According to r2SCAN-L, tetragonal TiZnBi intermetallic in I4/mmm has a V/N of 20.7 A^3/atom.

At the PET-MAD-S 1.6 (machine-learned potential) level, rhombohedral GaZnAsS in R3m (-0.8% equibiaxial strain in (0001)) shows a V/N of 21.1 A^3/atom.

At the r2SCAN+D3(BJ) level, hexagonal tantalum rhenium sulfide Ta3ReS8 in P-6m2 (+3% equibiaxial strain in (0001)) shows a V/N of 20.1 A^3/atom.

At the GGA-PBEsol level, cubic CaZrIrAl intermetallic in F-43m shows a V/N of 17.7 A^3/atom.